| Compound | Symmetry | Case | Theory | Remark | Result |
|---|---|---|---|---|---|
| Mg/Hf co-substituted GaN in the layered hexagonal phase, kept flat, with cation-site fractions of 16.7% and 16.7%, respectively | - | clamped to the wurtzite phase's (0001) plane at +2% biaxial strain, one quasi-random Ga32Mg8Hf8N48 cell | r2SCAN+rVV10 | - | average effective coordination number of N 3.6; average length of bonds to N 1.958 Å |
| H₂ on nickel-terminated δ-Ni₂Si(100) (axes b < a < c) with a pre-existing hydrogen coverage of 11.5 atoms per nm² | - | 1.05 nm² cell | RPBE//rev-vdW-DF2 | the same calculation in rev-vdW-DF2 missed its lab check on clean surfaces | adsorption energy E_ads (negative = bound) -0.04 eV; coverage-induced change in adsorption energy from the clean surface (positive if weaker) 0.33 eV |
| an O vacancy with added NH near the interface of Al2O3 on GaN(0001) | - | 0.8 Å into the amorphous Al2O3 from interface 1, the Ga face, (0001), of GaN against Al2O3 | HSE06 | one site in one model; shallow levels aren't counted | stable charge state q for EF anywhere in the GaN band gap 0.00 e |
| Si2N2O | Cmc21 | Cr on Si's site, charge +1, spin 1/2, about C1 symmetry, nucleus: Si with 1 O at 1.61 Å and 3 N at 1.71 to 1.76 Å, 3.07 Å from the atom with the most spin | DD-PBE0 on HSE06 geometries | the isotropic part lacks core polarization | isotropic ²⁹Si hyperfine parameter A_iso -11.9 MHz; ²⁹Si anisotropic hyperfine parameter b (with A∥ = a + 2b) -0.96 MHz |
| amorphous Ga-Zn oxide (Ga:Zn = 1:1) | - | O atom (of those within 4 Å) whose 1s level changes most at an O vacancy holding one H (charge -1; with two electrons trapped on metals) | LAK ΔSCF on r2SCAN geometries | not checked against measurements; a learned potential made the glass; without the cell's charged background, about 0.2 eV higher per unit of positive charge; some sites may ionize in a larger cell; some sites aren't minima in HSE06; some sites include a lasting rearrangement of the glass | O 1s core-level shift (CLS) from the mean O 1s binding energy of the defect-free film, averaged over the 7 sites with 1 Ga and 2 Zn nearest neighbours -0.53 eV |
| monolayer of MoS2, then modified (S replaced by O: 8.6 per nm²) | - | recoil ejection of MoO from the surface, kick along the outward normal to the group MoO as a whole with ligands that it shared with its neighbours, which has 3 Mo-S, 2 Mo-O and 2 O-Mo bonds to the surface and whose Mo lies 1.63 Å below the highest atom, 1.40 nm² cell at 0 K | HSE06 on r2SCAN geometries | not checked against measurements | unrelaxed removal energy of neutral MoO (all atoms fixed) 14.37 eV |
| parallel-plate capacitor of wurtzite-type Al₀.₆₇Sc₀.₃₃N(0001) with both Pt(111) plates grounded | - | 8 cation planes thick, ordered alloy with zigzag chains of the rarer cation, fcc Pt strained to fit the film, abrupt single-domain model, polarized from bottom to top, with one added H atom in the layer of cation plane 7 from the bottom, one per 55 Å², neutral cell, planes counted from the interface that the polarization points away from | r2SCAN+rVV10 | not checked against measurements | cation ⟨q_Bader⟩ in cation layer 1 2.23 e; cation ⟨q_Bader⟩ in cation layer 2 2.23 e; cation ⟨q_Bader⟩ in cation layer 3 2.23 e; cation ⟨q_Bader⟩ in cation layer 4 2.23 e; cation ⟨q_Bader⟩ in cation layer 5 2.23 e; cation ⟨q_Bader⟩ in cation layer 6 2.23 e |
| unmodified RuAl (110) surface | - | ordered monolayer of the sulfonic acid C12H26O3S (R-SO3H → RSO3* + ½ H2, R = dodecyl), 3.19 molecules per nm², 2 per cell | r2SCAN+rVV10 on rev-vdW-DF2 geometries | this kind of calculation missed its lab check; r2SCAN+rVV10's magnetism here may be an artefact; such changes were mostly too negative | work-function modification Δϕ due to the coating -0.85 eV |